First-principles data

crystal; system; method; remark; core-level Cu 2p3/2 binding energy (from the Fermi level, calibrated to one measured line) [eV]; core-level Cu 2p3/2 binding-energy shift (relative to the substrate's own line) [eV]
Cu(111) (clean surface); "surface Cu atom (bonded to 9 Cu, and to I of the adsorbate; level with the adsorbate-free surface's top heavy atom; one of 5 alike) beside reacted SiH2I2 (split into H2ISi (on Cu) and I (on Cu)), coverage 1.14 per nm²"; PBEsol ΔSCF on r²SCAN+rVV10 geometries; "its lab check passed, but had no case like this; other products may be lower"; 932.71; -0.11